Computed values

Calculations on Na2MoOBr5 [I4mm] with LDA (remark: not the ground state; doubtful: the gap is so narrow that the bands may be inverted) yield a conduction-band effective mass of 1.35 m₀.
With r²SCAN, we obtain for Mg3ZnSi2 [Pn-3m] an electronic density of states near the Fermi level (within about 0.4 eV) of 0.136 states/eV per atom, a maximum phonon frequency at Γ (simulation cell) of 347.5 cm⁻¹ and a Mg2Si–Zn2Si mixing energy (Fm-3m endmembers as reference) of 21.88 meV atom⁻¹.